First-principles data

- CaGaPt2Ti (I-4m2, No. 119): r2SCAN+SOC (remark: doubtful: it includes the strain energy of another functional's geometry) ΔHf -0.94 eV/atom
- AgMgZn2 (I-4m2, No. 119): PET-OMat-S (machine-learned potential) bulk elastic modulus 65 GPa
- Ni2W (Cmcm, No. 63): HSE near-Fermi-level density of states (DOS, window half-width ≈ 0.2 eV) 0.276 states/eV per atom
- Ga2HfMg (P4/mmm, No. 123): GGA-PBEsol bulk elastic modulus 94 GPa
- anti-CdI2-type dititanium oxide (P-3m1, No. 164): HISS lowest optical phonon frequency at Γ (imaginary shown as negative) 194.4 1/cm
- BeO (I4/m): GGA-PBEsol total energy per atom referenced to the zinc-blende (B3) structure 96.04 meV atom⁻¹
- Au2InTa2 (I4/mmm, No. 139): HSE volume per atom 18.8 A^3/atom
- Al2O7Si2 (C2/m, No. 12): HSE avg. NN distance at the Al site (6 neighbors) 1.944 Å
- Ag2BeSe4Ti (I-4, No. 82), at 1 GPa: r²SCAN (remark: without LO-TO splitting) maximum zone-center phonon frequency (no LO-TO splitting) 450 1/cm
- antiperovskite OSnSr3 (Pm-3m, No. 221), -1.2% biaxial strain in the (001) plane: DFT-LDA volume per atom 25.1 A^3/atom
- In2Rh2Sn (P-3m1, No. 164): GGA-PBEsol bulk elastic modulus 137 GPa
- W2MoGeC4 (P3m1), +1% biaxial strain in the (11-20) plane, other dimensions held: PET-OMat-S (machine-learned potential) strain-induced change in total energy 3.873 meV atom⁻¹, mean in-plane stress (negative in compression) 4.778 GPa
- CuAl4Si (R-3m), on the lattice of PtAl4Si: revTPSS near-Fermi-level density of states (DOS, window half-width ≈ 0.2 eV) 0.331 states/eV per atom
- Mo3S8Te (R-3m, No. 166): rVV10 net magnetization 0.19 μ_B/atom
- Nb2Si6Zr (C222, No. 21): PET-MAD-S 1.6 (machine-learned potential) (remark: without LO-TO splitting) maximum zone-center phonon frequency (no LO-TO splitting) 368 1/cm
- Ge4PbS2SnTe4 (Cm, No. 8), +1.5% biaxial strain in the (001) plane: HSE calculated direct band gap 0.981 eV, strain-induced change in total energy 1.955 meV atom⁻¹, mean in-plane stress (negative in compression) 0.751 GPa